Task: estimate the r2SCAN+rVV10 result for a surface Zn atom (bonded to O and 2 F, and to O of the adsorbate; 0.9 Å below the adsorbate-free surface's top heavy atom) beside intact adsorbed MeOH on wurtzite ZnO(10-10) fluorinated to 11.9 F/nm² (coverage 0.75 per nm²) (remark: the surface is metastable, as it has a lower form).
Answer: length of the Zn–O bond 1.91 Å, minimum Zn–F bond length 2.00 Å, maximum Zn–F bond length 2.06 Å and Zn–O bond length to the adsorbate 2.02 Å

Q: What does rev-vdW-DF2 give for the band of the antisymmetric W-Cl stretch of Cl bonded to Mo and W (one mode per cell) at the reacting site before the step WCl4* → WCl3* + Cl* (earlier: WCl5 dissociates at its bond to Cl) on bare Mo(110) (1.1 nm² cell)?
A: The mean bond length ⟨r⟩ of the stretching bonds is 2.400 Å.

Task: estimate the r2SCAN + one-dimensional multiphonon theory with HSE06 coupling result for the (Vac_Ga + Fe_Ga) complex in wurtzite GaN (P6_3mc) (net spin 2 μB at charge 0 and 3 μB at charge -1) (remark: the spin is unsure; may be a broken-symmetry spin state; other routes probably dominate; such values missed their lab check badly, and real capture can be far faster).
Answer: σp (direct multiphonon, 300 K, q = -1) 2.4e-16 cm²

Task: estimate the DD-PBE0 on HSE06 geometries result for Cd_Si in 4H-SiC (4H polytype, charge 0, spin 1, on the hexagonal site of Si, about Cs symmetry, nucleus: Cd with 4 C at 2.11 to 2.20 Å, part of the defect, 2.18 Å from the atom with the most spin).
Answer: integrated spin magnetization in the atom's Voronoi volume 0.155 electrons

Task: estimate the r2SCAN result for beryllium hopping between interstitial positions in VN (P-6m2) (remark: not checked against measurements).
Answer: migration barrier in all three dimensions 5.07 eV and formation energy of the highest transition state for Be migration, referenced to bulk Be 7.04 eV

Q: What does LAK on r2SCAN geometries give for an O atom (bonded to 4 In; 3.18 Å from the defect) at an O vacancy (charge +2; the missing O was bonded to 1 In and 2 Zn; nearest metals In at 2.2 Å, Zn at 2.3 Å, Zn at 2.5 Å, In at 3.2 Å and In at 3.7 Å) in amorphous In-Zn mixed oxide with a molar In-to-Zn ratio of 5:1 (remark: such values missed their lab check; a learned potential made the glass)?
A: The C_Q(¹⁷O) is -1.95 MHz.

Task: estimate the r2SCAN result for an O atom (bonded to 1 In and 3 Zn; 3.12 Å from the defect) at an O vacancy with one H 2.1 Å away (charge -1; as H on metal; the missing O was bonded to 2 In and 2 Zn; the metals nearest to the vacant site are Zn at 1.7 Å, In at 2.0 Å, Zn at 2.3 Å, In at 2.6 Å and Zn at 2.6 Å) in amorphous In-Zn mixed oxide with a molar In-to-Zn ratio of 1:3 (remark: not checked against measurements; a learned potential made the glass; it may ionize in a larger cell; metals trap two of the electrons, and in HSE06 such forms are almost never as stable as charge +1; without the cell's charged background, about 0.2 eV higher per unit of positive charge; with the core hole its sign may differ).
Answer: initial-state O 1s core-level shift (CLS) from the mean O binding energy in the defect-free film -0.40 eV and initial-state contribution to the O 1s binding energy shift, referenced to the same atom with no defect present 0.13 eV

Q: What does optB86b-vdW on r2SCAN geometries give for Ti_i in WC (P-6m2) (remark: not checked against measurements)?
A: The Ti defect formation energy (reference: elemental bulk Ti) is 9.21 eV.

Q: What does rev-vdW-DF2 give for the band of the antisymmetric deformation of CH3 bonded to Si (6 modes per cell) at the reacting site before the step O-SiMe3* + TiCl4 → O-TiCl3* + SiMe3Cl (earlier: SiMe3(NMe2) binds at O-H and loses NMe2 as HNMe2) on hydroxylated α-Al2O3(0001) with a bridging OH density of 15.3 nm⁻² (1.4 nm² cell) (remark: such values missed their lab check in r2SCAN+rVV10)?
A: The intensity-weighted mean harmonic frequency is 1443 cm-1.

Task: estimate the rev-vdW-DF2 result for Nb substituting for one Ir atom at a depth of 2.3 Å in Al/Ir-terminated IrAl(110) (remark: this method missed its lab check on pure metals).
Answer: energy to replace one iridium atom with niobium using the elemental solids as reservoirs 1.55 eV and segregation energy relative to the equivalent site 4.4 Å below the surface (negative if this site is favored) -1.11 eV

Q: What does rev-vdW-DF2 give for an ordered monolayer of the phosphonic acid C12H11O3P (R-PO(OH)2 → RPO3H* + H*, R = biphenyl-4-yl, H* on a surface anion) on bare monoclinic ZrO2(-111) (4.51 molecules per nm², 2 per cell) (remark: this kind of calculation missed its lab check; such tilts were far too large; a proton has passed between the heads, so the equation gives their average form)?
A: The mean chain tilt from the substrate normal is 23.5 °.

Q: What does HSE06 give for the (F_O + F_O) complex in HfSiO4 (I4_1/amd) (charge +1, spin 1/2, about C2 symmetry, nucleus: O with 1 Si at 1.63 Å and 2 Hf at 2.13 to 2.24 Å, 3.41 Å from the atom with the most spin, mean of 2 alike) (remark: this charge is never the stable one)?
A: The a_iso(¹⁷O) is -12.3 MHz, the axial component of the ¹⁷O hyperfine tensor, (A∥ − A_iso)/2 is -2.44 MHz, the ¹⁷O CQ is -2.57 MHz, the ηQ is 0.89, the integrated spin magnetization in the atom's Voronoi volume is 0.032 electrons and the s-projected spin magnetization within the atom's PAW sphere is 0.001 electrons.